DFT results

* La$_7$BiO$_{12}$ (Pa$\bar{3}$): DFT-HSE06 calculated band gap 4.05 eV
* Fe3CuAl4 (P4/mmm): DFT-r2SCAN B$_0$ 137 GPa
* Ga$_4$Se$_3$S (P6$_3$mc): r²SCAN+rVV10 B$_0$ 33 GPa
* Ba$_3$ZnO$_4$ (Cmm2): DFT-r2SCAN B$_0$ 69 GPa
* Ti$_2$C (P$\bar{3}$m1), (0001) facet: DFT-r2SCAN surface energy γ 1.94 J/m²
* NaMgSbO$_4$ (I$\bar{4}$2d): DFT-r2SCAN crystal density 4.57 g cm⁻³, energy above the convex hull of competing phases 74 meV per atom, atomization energy per atom 4.44 eV atom⁻¹
* W$_2$N$_3$ (Cm): DFT-r2SCAN rigidity modulus 197 GPa, modulus of elasticity 481 GPa
* Sc4Ti3N7 (R-3), neutral N vacancy: DFT-r2SCAN change in net magnetic moment per vacancy 0.00 μB